DFT results

Within r2SCAN, CO2 (carbon dioxide) (P4_2/mnm) (at 2 GPa) (remark: doubtful) is found to have a hole mass (harmonic mean over directions) of 2.593 m_e. AgHg2ScSe2S2 (P1) was studied in PET-OMAD-S (machine-learned potential), where its lowest optical phonon at the zone centre (negative if imaginary) equals 15.25 cm⁻¹. Within PET-OMat-S (machine-learned potential), Ta2Mo5 (R-3m) is found to have a formation energy of -0.14 eV per atom. Within HSE06, Ir3Ge (Pm-3m) is found to have a density of states within about 0.2 eV of the Fermi level of 0.884 states/eV per atom, a mean Fermi velocity of 2.703 10⁵ m/s, a shear modulus (Hill average) of 97.71 GPa, a Young's modulus (Hill average) of 265.5 GPa, an elastic constant C11 of 368.2 GPa and an elastic constant C12 of 285.4 GPa. Within PBEsol, CsYCdCl6 (P312) (on the lattice of CsScCdCl6) is found to have a calculated band gap of 4.28 eV. KGaPbS4 (I-4) was studied in PBEsol, where its formation energy equals -0.58 eV per atom. Within PBEsol, Y3ScIn4O12 (Pm) is found to have a hole mass (harmonic mean over directions) of 1.577 m_e. Ba2Bi2O5 (P2_1/c) (-0.75% uniaxial strain along [010]) was studied in r2SCAN, where its mean electron effective mass equals 0.60 electron masses.